compound	space group	case	expt.	functional	remark	result
Ba₅BiPO₂	Cm	-	-	HSE06 hybrid DFT	-	computed band gap 1.72 eV
Ti6O	P-31c	-2% biaxial strain in the (0001) plane	-	GGA-PBEsol	-	computed band gap 0.00 eV
BeCu₃O₄	P4̄3m	-	-	N12	doubtful: the cell is unstable against strain in DFT	bulk modulus 170 GPa
Ba₂CoOsO₆	Fm3̄m	-	-	r2SCAN meta-GGA	not the ground state	formation energy -2.07 eV/atom
Co4In3Ni3	P3m1	on the lattice of Co4Pd3Ni3	-	HSE06 hybrid DFT	-	net magnetic moment 0.98 μB/atom
SeTe	C2/m	+2% biaxial strain in the (001) plane, other dimensions held	-	r2SCAN+D3(BJ)	-	density of states within about 0.2 eV of the Fermi level 0.301 states/eV per atom; mean Fermi velocity 7.604 10⁵ m/s; energy relative to the unstrained cell 6.978 meV/atom; mean in-plane stress, positive in tension 1.747 GPa
ZnSiP2	Aem2	-	ZnSiP2 (I-42d): density 3.39 g/cm³ (X-ray)	r2SCAN meta-GGA	-	density 3.403 g/cm³; mean distance to the nearest neighbour 2.250 Å; lattice constant a 7.588 Å; lattice constant b 7.562 Å; lattice constant c 10.57 Å; mean distance from the Si site to its 4 nearest neighbours 2.264 Å
Zr3RhFe2Al3	P-62m	-	-	GGA-PBEsol	-	density of states within about 0.2 eV of the Fermi level 0.760 states/eV per atom; shear modulus (Hill average) 57.87 GPa; Young's modulus (Hill average) 154.4 GPa; elastic constant C11 229.4 GPa; elastic constant C12 106.0 GPa; elastic constant C13 137.0 GPa
copper(I) telluride	Cmcm	+1% biaxial strain in the (010) plane	-	mBEEF	-	density of states within about 0.2 eV of the Fermi level 0.402 states/eV per atom
B₃NP₂	P3m1	-	-	PET-OMat-S (machine-learned potential)	-	bulk modulus 187 GPa
MnZrO₃	R3c	-0.75% biaxial strain in the (0001) plane	-	GGA-PBEsol	-	net magnetic moment 0.00 μB/atom
Zr₂TiCo₃Cu₆	Cmcm	-	-	SevenNet-l3i5 (machine-learned potential)	-	transverse speed of sound in a polycrystal 1.874 km/s; elastic Debye temperature 266.5 K